Crystal, Symmetry, Theory, Shear modulus of elasticity [GPa], Modulus of elasticity [GPa]
Ag2ZnSnTe2S2, Fmm2, r2SCAN+rVV10, 15, 40
Zr2Ni3Si, P63/mmc, r2SCAN, 91, 233
Heusler LiAg2Sn, -, r2SCAN, 19, 52
CaTiSb2, R-3m, r2SCAN+rVV10, 32, 83